Relaxed structures from a DFT study of an O vacancy near the interface of HfO2/SiO2 on Si(001) (model 2)

They can include metastable forms and reference structures, such as a clean host or a free molecule. Learned potentials proposed many of the starting structures, and made any amorphous part.

A periodic cell (H4Hf33O129Si122, charge +2), relaxed in r2SCAN:
288
Lattice="10.8885 0 0 0 10.8885 0 -0.2638 -0.329 39.0348" pbc="T T T"
O 8.023 8.048 0.156
O 2.811 8.067 0.242
O 2.739 2.621 0.33
Si 9.116 9.214 0.547
Si 7.513 1.704 0.592
Si 1.703 6.916 0.62
Si 1.669 1.455 0.74
Si 9.091 3.513 0.723
Si 6.911 6.958 0.678
Si 3.902 9.206 0.733
Si 3.791 3.761 0.843
Si 10.843 8.06 1.747
Si 5.557 2.559 1.798
Si 8.1 5.297 1.888
Si 10.857 2.56 1.957
Si 2.747 10.752 2.038
Si 8.166 10.805 2.003
Si 2.659 5.343 2.11
Si 5.432 8.078 2.086
Si 9.522 6.68 3.203
Si 4.176 1.247 3.284
Si 6.767 3.952 3.29
Si 1.286 9.375 3.266
Si 9.585 1.18 3.375
Si 1.26 3.965 3.369
Si 4.087 6.667 3.407
Si 6.769 9.487 3.383
Si 2.735 2.599 4.627
Si 8.158 2.586 4.642
Si 8.17 8.045 4.62
Si 5.43 5.274 4.712
Si 10.806 5.342 4.686
Si 2.664 8.041 4.663
Si 0.01 10.708 4.722
Si 5.412 10.796 4.75
Si 1.387 1.22 6.011
Si 9.474 3.953 6.037
Si 1.32 6.677 6.029
Si 6.803 6.675 6.005
Si 4.021 9.398 6.041
Si 6.803 1.259 6.054
Si 4.051 3.939 6.059
Si 9.504 9.369 6.054
Si -0.009 2.579 7.352
Si 5.434 2.597 7.416
Si 2.677 5.315 7.391
Si 8.124 5.314 7.396
Si -0.025 8.014 7.411
Si 5.405 8.015 7.362
Si 2.688 10.753 7.416
Si 8.135 10.751 7.394
Si 4.069 1.217 8.745
Si 9.509 1.231 8.733
Si 1.322 3.941 8.74
Si 6.763 9.367 8.731
Si 6.778 3.971 8.785
Si 4.039 6.674 8.758
Si 9.493 6.653 8.753
Si 1.319 9.387 8.773
Si 2.704 2.584 10.075
Si 8.184 2.614 10.116
Si -0.06 5.278 10.105
Si 5.389 5.315 10.131
Si 2.683 8.035 10.143
Si 8.126 8.009 10.098
Si 5.408 10.724 10.088
Si 10.805 10.721 10.108
Si 1.307 1.217 11.375
Si 6.808 1.197 11.383
Si 4.048 3.921 11.476
Si 1.271 6.647 11.453
Si 6.776 6.665 11.479
Si 4.06 9.404 11.503
Si 9.442 9.36 11.502
Si 9.517 3.965 11.56
Si 2.618 -0.098 12.77
Si 0.058 2.548 12.825
Si 5.475 2.515 12.752
Si 2.636 5.29 12.786
Si 5.472 8.059 12.849
Si 8.08 10.762 12.834
Si 8.075 5.311 12.912
Si 10.776 7.962 12.857
Si 9.531 1.193 14.124
Si 3.999 1.279 14.092
Si 4.064 6.64 14.061
Si 1.287 9.373 14.107
Si 6.752 3.829 14.232
Si 1.395 3.893 14.256
Si 9.362 6.705 14.345
Si 6.7 9.505 14.312
Si 4.992 4.919 15.318
Si 2.867 8.172 15.326
Si 3.415 3.146 15.425
Si 10.529 4.948 15.392
Si 8.388 2.661 15.531
Si 10.675 10.545 15.46
Si 4.905 10.554 15.527
Si 8.304 8.475 15.685
O 9.436 3.854 15.924
O 3.91 9.302 15.903
O 9.538 9.491 16.051
H 0.431 0.286 16.647
O 2.205 7.397 16.606
H 5.291 5.272 16.739
O 0.339 5.415 16.776
O 8.03 1.892 16.944
O 5.08 0.387 17.003
O 3.809 2.726 17.006
O 7.584 8.311 17.197
Si 1.198 6.531 17.483
Si 4.642 1.674 17.893
O 0.115 7.576 18.113
Si 7.582 1.45 18.427
O 7.604 10.694 18.546
O 6.062 2.039 18.638
O 2.047 5.666 18.574
Si 7.571 9.09 18.608
O 3.56 1.44 19.122
O 3.978 7.316 19.129
O 4.077 9.876 19.421
Si 10.398 7.924 19.539
O 8.83 8.479 19.512
O 8.599 2.023 19.566
O 6.336 8.551 19.566
Si 3.039 6.134 19.73
Si 4.75 8.496 19.898
Si 3.606 0.295 20.217
O 4.052 5.023 20.299
O 10.048 6.554 20.386
O 0.53 8.819 20.36
O 10.456 3.671 20.705
O 6.638 5.823 20.654
Si 9.612 2.269 20.813
O 10.669 0.999 20.929
O 2.036 6.607 20.945
O 2.222 -0.128 21.011
Si 5.359 5.051 21.248
Hf 8.171 6.88 21.303
O 4.581 0.669 21.443
O 4.244 8.353 21.465
O 5.614 3.526 21.699
Hf 1.966 8.501 21.717
Hf 0.066 5.25 21.81
Si 0.951 0.501 21.912
O 6.989 10.532 21.881
O 8.786 2.242 22.233
O 9.052 8.739 22.296
O 9.025 5.659 22.487
O 6.754 7.936 22.549
Si 5.61 0.227 22.557
O 5.013 5.694 22.784
Si 7.605 9.319 22.766
O 0.679 10 22.762
O 1.446 1.659 22.891
O 0.539 7.318 22.982
O 1.918 4.966 23.11
O 10.608 3.943 23.324
O 2.883 8.129 23.549
O 5.907 1.483 23.56
Hf 5.307 3.567 23.616
Hf 4.879 7.676 23.565
O 5.255 9.962 23.686
Hf 8.957 3.093 23.977
Hf 10.354 8.759 23.96
Hf 1.44 3.2 24.142
O 3.549 2.907 24.334
O 7.852 9.818 24.3
O 7.118 3.89 24.357
Hf 1.933 6.487 24.449
O 8.95 7.561 24.904
O 10.567 2.26 25.234
O 3.779 6.464 25.197
O 6.113 7.424 25.236
Hf 6.452 0.277 25.297
O 8.083 1.717 25.375
O 0.69 5.138 25.448
O -0.123 10.134 25.453
O 0.634 7.742 25.638
O 5.163 4.295 25.928
O 9.037 4.343 25.982
Hf 9.938 6.204 26.061
O 1.839 3.093 26.178
O 5.666 1.855 26.265
Hf 7.559 8.461 26.296
Hf 9.641 0.691 26.358
Hf 3.778 2.702 26.42
Hf 7.063 3.42 26.449
O 5.491 9.92 26.46
Hf 5.169 6.235 26.711
O 8.036 10.393 26.687
Hf 0.06 3.567 27.043
Hf 1.022 9.304 27.098
O 3.195 0.916 27.23
O 2.927 8.8 27.325
O 9.031 7.516 27.395
O 6.823 5.103 27.565
O 9.549 2.172 27.791
O 6.368 7.697 27.796
O 10.637 5.448 27.875
O -0.091 -0.067 27.955
Hf 4.377 10.176 28.143
O 3.82 6.149 28.227
O 3.65 3.443 28.324
O 7.095 2.612 28.449
O 0.905 2.647 28.615
O 0.724 7.977 28.56
O 6.339 10.188 29.125
Hf 2.678 1.74 29.154
Hf 9.912 6.95 29.208
Hf 2.695 7.62 29.229
O 4.556 0.985 29.349
O 2.412 10.364 29.299
Hf 7.09 4.462 29.494
Hf 10.354 1.295 29.552
O 4.404 8.575 29.569
Hf 6.433 1.238 29.806
O 8.844 5.294 29.788
Hf 6.355 8.104 29.783
Hf 4.009 4.704 29.93
O 5.881 6.009 29.989
O 8.498 8.242 30.002
O 8.417 0.741 30.327
O 5.555 3.286 30.308
O 2.581 5.953 30.465
O 1.292 1.259 30.568
O 10.62 10.256 30.689
O 2.858 3.169 30.857
O 10.652 6.481 31.014
O 10.359 2.828 31.112
O 1.951 8.252 31.1
Hf 1.781 10.227 31.228
Hf 8.784 9.899 31.287
O 7.761 3.713 31.449
Hf 9.679 4.725 31.619
O 6.806 9.198 31.623
O 3.64 10.554 31.847
Hf 1.295 2.733 32.035
O 5.698 1.277 32.104
O 4.821 4.855 32.206
Hf 1.507 6.576 32.246
Hf 6.089 3.277 32.382
O 0.754 4.625 32.447
O 5.356 7.479 32.63
Si 4.629 0.276 32.93
O 1.379 0.709 32.952
Si 6.259 8.736 33.103
O 8.927 10.257 33.213
O 8.909 5.349 33.299
Si 4.673 6.128 33.252
O 3.111 6.375 33.411
O 0.489 7.611 33.563
O 5.433 9.995 33.699
O 3.72 1.074 34.06
O 7.469 8.386 34.121
Si 2.111 1.117 34.349
O 1.659 2.746 34.285
O 6.333 3.324 34.296
O 5.595 5.818 34.529
Si 8.584 9.507 34.63
Si 9.223 5.139 34.872
O 10.225 3.844 34.974
Si 0.033 7.649 35.109
Si 6.328 4.586 35.309
O 9.961 8.941 35.263
Si 0.846 3.626 35.505
O 9.988 6.389 35.506
O 1.497 0.447 35.666
O 7.856 4.921 35.691
O 1.643 4.976 35.742
O 7.907 10.368 35.816
O 1.337 7.573 36.077
O 5.442 4.324 36.598
O 9.869 0.837 36.708
O 0.857 2.657 36.779
Si 1.953 6.223 36.768
Si 0.56 1.06 36.904
O 3.569 6.275 36.905
Si 8.572 -0.021 37.227
Si 4.673 5.312 37.63
O 7.457 0.838 38.036
O 9.143 9.659 38.15
O 1.171 5.925 38.157
O 1.01 0.462 38.31
H 9.214 3.509 38.353
O 5.794 6.184 38.379
O 3.884 4.285 38.546
H 4.257 9.463 38.548

A periodic cell (H4Hf33O129Si122), relaxed in r2SCAN:
288
Lattice="10.8885 0 0 0 10.8885 0 -0.2638 -0.329 39.0348" pbc="T T T"
O 7.937 8.036 0.173
O 2.723 8.107 0.266
O 2.659 2.631 0.351
Si 9.012 9.224 0.535
Si 7.375 1.689 0.621
Si 1.626 6.94 0.616
Si 8.984 3.493 0.724
Si 6.819 6.934 0.651
Si 3.828 9.23 0.74
Si 1.572 1.48 0.75
Si 3.728 3.777 0.807
Si 10.757 8.075 1.739
Si 5.462 2.574 1.83
Si 8.015 5.291 1.889
Si 10.767 2.578 1.972
Si 2.664 10.773 2.042
Si 8.085 10.804 2.023
Si 2.597 5.358 2.088
Si 5.357 8.073 2.074
Si 9.447 6.682 3.197
Si 4.094 1.252 3.302
Si 6.691 3.959 3.309
Si 1.21 9.382 3.264
Si 9.509 1.183 3.387
Si 1.197 3.982 3.361
Si 4.016 6.672 3.406
Si 6.694 9.476 3.388
Si 2.66 2.61 4.638
Si 8.101 8.043 4.627
Si 8.088 2.59 4.656
Si 5.359 5.286 4.725
Si 10.744 5.354 4.683
Si 2.595 8.048 4.664
Si 10.832 10.714 4.73
Si 5.342 10.794 4.755
Si 1.322 1.225 6.022
Si 9.418 3.959 6.041
Si 1.257 6.681 6.037
Si 6.741 6.678 6.02
Si 6.737 1.256 6.063
Si 3.985 3.945 6.071
Si 3.957 9.399 6.051
Si 9.44 9.37 6.06
Si 5.373 2.6 7.425
Si 10.821 2.585 7.364
Si 2.618 5.323 7.404
Si 8.069 5.317 7.407
Si 5.346 8.021 7.377
Si 10.802 8.017 7.421
Si 2.629 10.758 7.426
Si 8.076 10.753 7.405
Si 9.455 1.232 8.744
Si 6.71 9.369 8.749
Si 4.015 1.219 8.759
Si 1.269 3.945 8.754
Si 6.727 3.97 8.794
Si 3.989 6.675 8.775
Si 9.436 6.657 8.771
Si 1.266 9.383 8.781
Si 2.658 2.591 10.092
Si 8.134 2.616 10.13
Si 5.348 5.318 10.148
Si 10.779 5.284 10.121
Si 8.071 8.011 10.125
Si 5.359 10.728 10.105
Si 10.754 10.717 10.114
Si 2.636 8.038 10.158
Si 1.266 1.206 11.375
Si 6.762 1.2 11.402
Si 4.012 3.926 11.496
Si 1.229 6.648 11.471
Si 6.727 6.663 11.516
Si 4.019 9.401 11.522
Si 9.398 9.361 11.522
Si 9.471 3.966 11.572
Si 2.585 -0.093 12.78
Si 0.018 2.535 12.816
Si 5.441 2.522 12.778
Si 2.6 5.293 12.805
Si 8.047 5.313 12.945
Si 10.742 7.967 12.877
Si 5.416 8.056 12.89
Si 8.033 10.763 12.854
Si 9.491 1.202 14.133
Si 3.971 1.271 14.111
Si 3.997 6.645 14.119
Si 1.263 9.38 14.118
Si 1.371 3.858 14.239
Si 6.724 3.83 14.266
Si 6.671 9.496 14.339
Si 9.351 6.705 14.377
Si 4.956 4.919 15.344
Si 10.542 4.933 15.39
Si 2.803 8.187 15.402
Si 3.394 3.133 15.456
Si 10.65 10.558 15.46
Si 8.376 2.668 15.57
Si 4.882 10.556 15.558
Si 8.289 8.472 15.714
O 9.42 3.873 15.932
O 3.873 9.314 15.928
O 9.533 9.487 16.036
H 0.409 0.311 16.637
O 0.487 5.326 16.71
O 2.079 7.494 16.685
H 5.257 5.271 16.761
O 5.074 0.42 17
O 8.058 1.885 16.966
O 3.813 2.728 17.023
O 7.575 8.304 17.196
Si 1.208 6.457 17.552
Si 4.661 1.69 17.935
O 0.014 7.283 18.252
Si 7.617 1.433 18.467
O 2.176 5.596 18.533
O 7.573 10.682 18.522
O 6.098 2.053 18.639
Si 7.593 9.069 18.637
O 3.912 7.402 19.096
O 3.597 1.48 19.168
O 8.907 8.571 19.45
O 4.168 9.943 19.363
O 6.335 8.495 19.519
O 8.662 1.986 19.579
Si 3.12 6.129 19.719
Si 10.341 7.835 19.653
Si 4.758 8.534 19.875
Si 3.648 0.294 20.238
O 4.248 5.119 20.239
O 0.588 8.715 20.324
O 10.491 3.747 20.603
O 9.957 6.521 20.6
Si 9.663 2.346 20.843
O 6.832 5.608 20.928
O 2.073 6.499 20.93
O 2.245 -0.148 20.964
O 10.734 1.09 21.037
Si 5.375 5.073 21.409
O 4.253 8.415 21.43
O 4.643 0.622 21.459
Hf 1.989 8.453 21.73
O 7.062 10.391 21.698
Hf 8.29 6.602 21.785
O 5.374 3.543 21.896
Hf 0.303 5.17 21.859
Si 1.037 0.499 21.953
O 8.786 2.415 22.216
O 9.188 8.56 22.265
Si 5.759 0.134 22.473
O 6.88 7.92 22.656
Si 7.796 9.295 22.662
O 0.715 9.968 22.73
O 4.992 5.916 22.767
O 9.267 5.373 22.911
O 0.617 7.276 22.939
O 1.68 1.538 22.958
O 0.045 3.634 23.099
O 2.1 4.918 23.147
O 6.198 1.394 23.412
O 2.928 8.169 23.55
Hf 4.94 7.735 23.629
O 5.438 9.94 23.664
Hf 5.398 3.265 23.809
Hf 9.158 3.312 23.95
Hf 10.468 8.81 24.087
O 8.196 10.024 24.058
Hf 1.667 3.124 24.198
O 7.208 3.943 24.292
O 3.672 2.538 24.466
Hf 1.99 6.495 24.451
O 8.977 7.682 24.972
Hf 6.77 0.312 25.191
O 3.825 6.533 25.209
O 8.304 1.818 25.31
O -0.072 2.37 25.29
O 6.184 7.425 25.288
O 0.719 5.105 25.373
O 0.65 7.697 25.499
O 0.167 10.238 25.526
O 5.197 4.264 25.91
O 9.126 4.44 25.935
O 5.824 1.905 25.994
Hf 10.034 6.282 26.082
O 2.132 3.271 26.225
Hf 9.837 0.798 26.333
Hf 7.181 3.548 26.38
Hf 7.543 8.462 26.418
O 5.769 9.955 26.384
Hf 3.857 2.332 26.593
O 8.257 10.404 26.552
Hf 5.156 6.198 26.706
O 2.94 0.49 26.83
Hf 0.331 3.665 27.089
Hf 1.508 9.862 27.247
O 3.172 8.639 27.349
O 6.891 5.22 27.492
O 8.959 7.425 27.453
O 9.753 2.339 27.74
O -0.053 5.563 27.87
O 6.235 7.794 27.852
O -0.041 0.05 28.008
Hf 4.614 9.964 28.056
O 3.844 6.067 28.24
O 7.246 2.745 28.3
O 3.676 3.342 28.398
O 0.83 8.189 28.475
O 4.707 1.068 28.587
O 1.19 2.57 28.594
Hf 10.043 7.168 29.184
Hf 2.714 7.601 29.191
O 6.386 10.133 29.185
O 2.463 10.43 29.189
Hf 7.191 4.524 29.416
Hf 10.45 1.42 29.488
Hf 2.899 1.707 29.505
Hf 6.523 1.262 29.603
O 8.899 5.463 29.709
O 4.424 8.556 29.68
Hf 4.049 4.705 29.915
Hf 6.361 8.03 29.904
O 8.539 0.81 29.967
O 5.911 5.985 29.952
O 8.534 8.358 29.973
O 5.611 3.263 30.157
O 2.595 5.945 30.458
O 1.248 1.278 30.622
O 10.585 10.235 30.814
O 10.389 2.986 31.024
O 2.867 3.207 30.954
O -0.186 6.576 30.989
O 1.962 8.28 31.022
Hf 8.676 10.081 31.191
Hf 1.709 10.238 31.302
O 7.805 3.888 31.377
O 3.567 0.476 31.499
O 6.439 1.261 31.575
Hf 9.698 4.863 31.557
O 6.834 9.156 31.623
Hf 1.242 2.788 32.069
O 4.851 4.76 32.079
Hf 6.206 3.108 32.2
Hf 1.543 6.64 32.221
O 5.419 7.379 32.445
O 0.745 4.699 32.474
O 1.017 0.826 32.979
Si 6.128 8.74 33.022
Si 3.634 10.507 32.985
Si 4.709 6.039 33.09
O 8.799 10.33 33.176
O 8.915 5.437 33.27
O 3.167 6.345 33.334
O 5.085 9.886 33.438
O 0.473 7.574 33.593
O 3.333 0.731 34.231
O 6.285 3.26 34.169
O 7.259 8.507 34.161
Si 1.765 1.056 34.399
O 1.574 2.744 34.376
O 5.595 5.787 34.408
Si 8.457 9.573 34.568
Si 9.159 5.166 34.834
O 10.154 3.869 34.974
Si -0.072 7.664 35.094
Si 6.271 4.523 35.166
O 9.819 8.94 35.201
Si 0.76 3.65 35.529
O 9.895 6.403 35.543
O 7.784 4.871 35.62
O 1.033 0.453 35.696
O 1.567 4.999 35.766
O 7.836 10.446 35.8
O 1.215 7.606 36.119
O 5.362 4.333 36.479
Si 1.863 6.255 36.761
O 9.599 1.042 36.949
O 0.713 2.731 36.856
O 3.485 6.288 36.932
Si 0.31 1.159 36.98
Si 8.375 0.018 37.251
Si 4.617 5.285 37.546
O 7.192 0.771 38.09
O 8.988 9.683 38.148
O 1.105 5.94 38.174
O 0.85 0.51 38.347
H 9.109 3.516 38.365
O 5.733 6.134 38.353
O 3.874 4.231 38.493
H 4.19 9.488 38.561

A periodic cell (H4Hf33O129Si122, charge +2), relaxed in HSE06:
288
Lattice="10.8885 0 0 0 10.8885 0 -0.2638 -0.329 39.0348" pbc="T T T"
O 7.95 7.984 0.215
O 2.703 8.048 0.293
O 2.661 2.579 0.391
Si 9.016 9.172 0.593
Si 7.35 1.63 0.665
Si 1.612 6.89 0.683
Si 6.837 6.896 0.733
Si 1.58 1.425 0.788
Si 8.962 3.439 0.761
Si 3.814 9.169 0.768
Si 3.739 3.705 0.863
Si 10.753 8.028 1.796
Si 5.461 2.512 1.891
Si 8.018 5.239 1.944
Si 10.762 2.528 1.989
Si 2.608 5.307 2.12
Si 5.352 8.038 2.114
Si 2.665 10.716 2.073
Si 8.082 10.759 2.061
Si 9.447 6.631 3.24
Si 4.089 1.193 3.34
Si 1.209 9.338 3.301
Si 9.511 1.141 3.411
Si 1.195 3.932 3.378
Si 6.689 3.911 3.35
Si 4.019 6.627 3.438
Si 6.689 9.436 3.423
Si 8.094 2.548 4.678
Si 2.658 2.566 4.655
Si 10.753 5.307 4.707
Si 2.598 8.005 4.686
Si 8.1 8.001 4.651
Si 5.359 5.244 4.752
Si 10.831 10.675 4.753
Si 5.344 10.751 4.79
Si 1.322 1.186 6.036
Si 6.741 6.638 6.036
Si 6.74 1.22 6.08
Si 3.981 3.903 6.085
Si 9.421 3.918 6.057
Si 1.261 6.642 6.052
Si 9.439 9.332 6.075
Si 3.956 9.355 6.069
Si 10.825 2.548 7.372
Si 5.377 2.566 7.431
Si 2.62 5.286 7.412
Si 8.073 5.281 7.412
Si 5.348 7.982 7.385
Si 10.808 7.985 7.425
Si 2.632 10.722 7.433
Si 8.079 10.718 7.413
Si 9.458 1.2 8.744
Si 6.713 9.335 8.745
Si 4.018 1.185 8.755
Si 1.272 3.91 8.754
Si 6.729 3.938 8.795
Si 3.989 6.64 8.774
Si 9.444 6.623 8.763
Si 1.267 9.355 8.784
Si 2.663 2.559 10.082
Si 8.142 2.588 10.122
Si 5.348 5.287 10.137
Si 10.783 5.252 10.111
Si 2.639 8.008 10.148
Si 8.085 7.983 10.104
Si 5.364 10.698 10.092
Si 10.76 10.695 10.113
Si 1.267 1.192 11.371
Si 6.768 1.171 11.38
Si 4.013 3.893 11.48
Si 1.231 6.619 11.451
Si 6.741 6.636 11.477
Si 9.402 9.335 11.503
Si 4.021 9.378 11.5
Si 9.478 3.939 11.561
Si 5.448 2.493 12.748
Si 0.028 2.527 12.818
Si 2.602 5.267 12.778
Si 10.745 7.941 12.847
Si 5.443 8.037 12.835
Si 8.045 10.743 12.827
Si 2.585 10.769 12.757
Si 8.044 5.288 12.909
Si 4.036 6.619 14.038
Si 9.502 1.176 14.112
Si 3.971 1.253 14.073
Si 1.261 9.352 14.089
Si 6.729 3.806 14.226
Si 1.372 3.868 14.245
Si 9.34 6.683 14.332
Si 6.673 9.479 14.295
Si 4.964 4.898 15.291
Si 2.85 8.158 15.3
Si 3.396 3.121 15.399
Si 10.517 4.934 15.382
Si 10.652 10.527 15.436
Si 8.378 2.653 15.522
Si 4.885 10.534 15.503
Si 8.287 8.454 15.659
O 9.417 3.85 15.906
O 3.886 9.289 15.877
O 9.521 9.467 16.016
H 0.406 0.265 16.625
O 2.196 7.373 16.573
H 5.255 5.256 16.711
O 0.339 5.393 16.762
O 8.05 1.889 16.941
O 5.077 0.372 16.972
O 3.813 2.706 16.974
O 7.581 8.301 17.176
Si 1.205 6.508 17.46
Si 4.652 1.661 17.86
O 0.129 7.556 18.089
Si 7.598 1.442 18.416
O 2.075 5.655 18.542
O 7.627 10.687 18.526
O 6.073 2.019 18.605
Si 7.585 9.085 18.579
O 3.58 1.444 19.1
O 3.988 7.331 19.089
O 4.1 9.888 19.405
Si 10.414 7.925 19.507
O 8.843 8.469 19.48
O 6.35 8.555 19.536
O 8.605 2.011 19.568
Si 3.065 6.14 19.692
Si 4.767 8.501 19.863
Si 3.634 0.308 20.198
O 4.088 5.048 20.275
O 0.543 8.828 20.316
O 10.067 6.563 20.363
O 6.671 5.833 20.629
O 10.464 3.681 20.674
Si 9.629 2.28 20.802
O 10.701 1.025 20.921
O 2.055 6.613 20.898
O 2.248 -0.115 20.984
Si 5.392 5.07 21.224
Hf 8.198 6.887 21.281
O 4.605 0.683 21.425
O 4.263 8.35 21.425
O 5.65 3.551 21.683
Hf 1.987 8.509 21.665
Hf 0.091 5.256 21.774
Si 0.985 0.515 21.89
O 7.018 10.56 21.865
O 8.825 2.263 22.233
O 9.06 8.758 22.267
Si 5.637 0.249 22.538
O 9.064 5.668 22.459
O 6.777 7.954 22.512
Si 7.614 9.338 22.743
O 0.708 10.004 22.717
O 5.057 5.712 22.76
O 1.489 1.655 22.884
O 0.572 7.321 22.931
O 1.966 4.97 23.075
O 10.665 3.952 23.299
O 5.942 1.498 23.546
Hf 4.907 7.718 23.532
O 2.903 8.149 23.494
Hf 5.366 3.613 23.602
O 5.287 9.969 23.643
Hf 10.376 8.763 23.898
Hf 9.011 3.126 23.968
Hf 1.499 3.214 24.115
O 3.619 2.924 24.313
O 7.872 9.828 24.277
O 7.178 3.917 24.35
Hf 1.981 6.499 24.388
O 8.996 7.568 24.879
O 3.828 6.535 25.149
O 10.646 2.308 25.239
O 6.164 7.483 25.2
Hf 6.53 0.339 25.276
O 8.165 1.764 25.371
O 0.737 5.172 25.422
O -0.123 10.156 25.378
O 0.681 7.758 25.556
O 5.227 4.359 25.891
O 9.087 4.374 25.987
Hf 9.994 6.224 26.049
O 1.928 3.161 26.145
Hf 9.722 0.741 26.345
O 5.766 1.923 26.269
Hf 7.628 8.512 26.259
Hf 3.858 2.75 26.395
O 5.555 9.991 26.419
Hf 7.121 3.506 26.468
Hf 5.24 6.315 26.665
O 8.112 10.45 26.652
Hf 0.159 3.593 27.048
Hf 1.04 9.293 26.968
O 3.304 1.014 27.271
O 2.944 8.999 27.342
O 9.142 7.597 27.357
O 6.832 5.183 27.57
O 9.678 2.19 27.803
O 6.467 7.744 27.751
O 0.07 -0.053 27.886
O 10.693 5.473 27.862
O 3.843 6.288 28.138
Hf 4.487 10.292 28.14
O 3.785 3.539 28.288
O 7.131 2.808 28.524
O 0.804 8.036 28.49
O 1.085 2.636 28.574
O 6.474 10.169 29.008
Hf 2.885 1.827 29.223
Hf 10.001 7.04 29.182
Hf 2.759 7.774 29.2
O 4.804 1.151 29.287
Hf 10.598 1.288 29.524
Hf 7.117 4.617 29.541
O 4.519 8.653 29.514
O 2.745 10.523 29.49
Hf 6.731 1.145 29.692
Hf 4.001 4.87 29.774
O 8.859 5.462 29.775
Hf 6.466 8.2 29.756
O 5.879 6.187 29.97
O 8.642 8.339 30.003
O 8.711 0.676 30.131
O 2.582 6.052 30.349
O 1.499 1.324 30.631
O 5.509 3.812 30.692
O -0.068 10.289 30.719
O 2.941 3.319 30.847
O -0.114 6.498 30.958
O 1.97 8.307 31.037
O 10.549 2.863 31.084
O 7.985 3.706 31.284
Hf 8.971 9.965 31.307
Hf 1.935 10.285 31.323
Hf 9.82 4.752 31.527
O 6.446 1.285 31.636
O 6.967 9.323 31.584
Hf 1.43 2.787 32.09
Hf 1.606 6.611 32.2
Hf 6.428 3.088 32.266
O 0.858 4.671 32.463
O 3.496 10.093 32.48
O 5.471 7.735 32.743
O 1.391 0.783 32.989
Si 6.456 8.969 33.093
O 8.99 5.295 33.192
O 3.322 6.295 33.174
O 9.104 10.412 33.235
O 0.627 7.579 33.596
O 5.67 10.179 33.845
Si 4.458 7.149 33.9
O 5.905 3.805 33.989
O 7.687 8.508 34.038
Si 4.055 10.009 33.977
Si 1.823 0.975 34.547
O 1.663 2.67 34.452
O 3.841 8.507 34.597
Si 8.744 9.623 34.63
O 3.293 0.329 34.788
Si 9.189 5.146 34.787
O 5.455 6.295 34.828
O 10.185 3.851 34.995
Si 0.062 7.629 35.108
Si 6.14 4.868 35.187
O 10.08 8.979 35.254
O 9.923 6.416 35.416
O 7.738 4.959 35.453
Si 0.786 3.602 35.585
O 0.821 0.46 35.675
O 1.591 4.948 35.811
O 8.001 10.427 35.818
O 1.288 7.511 36.159
O 5.396 4.375 36.506
O 0.709 2.698 36.902
Si 1.877 6.169 36.868
O 3.483 6.208 37.04
Si 0.259 1.143 37.06
O 9.554 1.079 37.118
Si 8.378 -0.018 37.345
Si 4.638 5.229 37.653
O 7.139 0.683 38.124
O 1.068 5.876 38.235
O 8.994 9.63 38.194
O 0.89 0.464 38.356
H 9.069 3.492 38.406
O 5.742 6.085 38.44
O 3.935 4.105 38.527
H 4.164 9.419 38.578
